Calculated properties

DFT (PBEsol) predicts that Fr2MoOI5 (I4mm, No. 107) (-3% uniaxial strain along [110]) (remark: not the ground state) has a magnetic moment per atom of 0.1 μB/atom.
HISS gives rhombohedral LaFeO3 (R-3c, No. 167) (at 2.5 GPa) a magnetic moment per atom of 1.0 μB/atom. Experiment gives LaFeO3 (orthorhombic perovskite, Pnma) at ambient pressure a saturation moment per atom of 0.0088 μB (single crystal, in a saturating field, weak ferromagnetic moment of canted antiferromagnet).
DFT (r2SCAN) predicts that MnCo2AgN (P4/mmm, No. 123) has a magnetic moment per atom of 1.4 μB/atom.
BEEF-vdW gives MoFe2Rh (I4/mmm, No. 139) (remark: doubtful) a magnetic moment per atom of 0.9 μB/atom.
hybrid DFT (HSE06) gives PtCo3Ge2 (P4mm) a magnetic moment per atom of 0.8 μB/atom.
r2SCAN+rVV10 gives InTi2AlSb4 (R3m, No. 160) a magnetic moment per atom of 0.3 μB/atom.
r2SCAN+rVV10 gives Y2MnRu3Si4 (C222) a magnetic moment per atom of 0.3 μB/atom.
DFT (r2SCAN) gives MnNi5 (P4/mmm) (remark: not the ground state) a magnetic moment per atom of 1.2 μB/atom.